Computed values

Formula  Symmetry  Theory  Electron density of states mass [m_e]  Effective density of conduction states at 300 K [per cm³]  Distance to the next conduction band of its spin [eV]  Hole density of states mass [m_e]  Effective density of valence states at 300 K [per cm³]  Distance to the next valence band of its spin [eV]
CsCuPaTe3  Cmcm  r2SCAN+rVV10  11  9.2e+20  0.00  23  2.7e+21  0.00